DFT results

| Formula | Symmetry | Case | Method | Remark | Resonance frequency for phonon scattering [THz] |
|---|---|---|---|---|---|
| β-SiC | - | Fe_Si defect, net charge: +1, unpaired electrons: 1 | HSE06 (partly with r2SCAN force constants) + T-matrix | not checked against measurements; the defect's scattering is probably a little low; a weak resonance can come from the cell's size; leaves out scattering by the defect's spin or reorientation; from a small supercell, whose images affect the defect strongly | 6.2 |
| cubic diamond (C) | - | Znᵢ defect, net charge +2 e | r2SCAN + T-matrix | not checked against measurements | 4.4 |
| zinc-blende GaAs | F-43m | interstitial H, charge -1 | HSE06 (partly with r2SCAN force constants) + T-matrix | not checked against measurements; the defect's scattering is probably a little low; a weak resonance can come from the cell's size; from a small supercell, whose images affect the defect strongly | 1.7 |
| ZnInGaO4 | R3m | Nb on In's site, ordered model, charge +2 | PBEsol (partly with r2SCAN force constants) + T-matrix | not checked against measurements; the defect's scattering is probably a little low; a weak resonance can come from the cell's size; the change in the bonds probably reaches beyond the atoms calculated; the real, disordered material conducts heat much less well | 1.9 |
| beta-Si₃N₄ | No. 176 | Ge_Si defect, electrically neutral | HSE06 (partly with r2SCAN force constants) + T-matrix | not checked against measurements; this method makes the pure crystal's conductivity far too high | 5.3 |
| B1 MgO | - | Sn_Mg defect, electrically neutral | PBEsol (partly with r2SCAN force constants) + T-matrix | not checked against measurements | 3.7 |
| 2H-AlN | - | Bᵢ defect, net charge +3 e | r2SCAN + T-matrix | not checked against measurements; the defect's scattering is probably a little low; a weak resonance can come from the cell's size | 5.3 |
| zinc-blende BP | - | Sb_P defect, electrically neutral | PBEsol (partly with r2SCAN force constants) + T-matrix | not checked against measurements | 4.2 |
| zinc-blende BN | - | As_N defect, electrically neutral | r2SCAN + T-matrix | not checked against measurements | 8.4 |
| Si-I | - | Hᵢ defect, net charge +1 e | r2SCAN + T-matrix | not checked against measurements; rough, as an atom is too loosely held to be harmonic | 3.0 |
| corundum (Al₂O₃) | - | Mn_Al defect, net charge: -1, number of unpaired electrons: 5 | PBEsol (partly with r2SCAN force constants) + T-matrix | not checked against measurements; the defect's scattering is probably a little low; a weak resonance can come from the cell's size; leaves out scattering by the defect's spin or reorientation | 4.8 |
| zinc-blende Ge₀.₅Si₀.₅ | No. 216 | Pt_Si defect, ordered approximant, zero net defect charge | PBEsol (partly with r2SCAN force constants) + T-matrix | not checked against measurements; rough, as its electronic state depends on the k-points; the real, disordered material conducts heat much less well; rough, as an atom is too loosely held to be harmonic; the force constants are rough | 0.20 |
| hexagonal GaN | - | Ag_Ga defect, net charge -2 e | HSE06 (partly with r2SCAN force constants) + T-matrix | not checked against measurements; the defect's scattering is probably a little low; a weak resonance can come from the cell's size | 2.3 |